First-principles data

With rev-vdW-DF2, we obtain for the reaction Hf(N(CH3)2)(Cp)* → Hf(N(CH3)2)* + (Cp)* on Hf/N-terminated HfN(100) (remark: close to its periodic image, so may depend on the cell's size) a Hf-C distance in the transition state (breaking bond) of 3.84 Å, a magnitude of the transition state's imaginary frequency (rigid slab) of 97 cm-1, a net Bader charge on the adsorbate in the transition state of -0.73 e and a zero-point correction to the forward barrier of -0.05 eV.